crystal & space group & system & theory & barrier height min(Φ$_e$, Φ$_h$) from CdTe at the HSE06 level [eV] & hybrid-functional (HSE06) hole barrier ΔE$_v$ from CdTe for the most stable surface [eV] & HSE06 CBO vs. CdTe at the lowest-energy facet [eV] \\
\hline
CaSnF6 & P21/c & (001) surface & band alignment (HSE06, as a correction to r²SCAN+rVV10) & 0.25 & 6.08 & 0.25 \\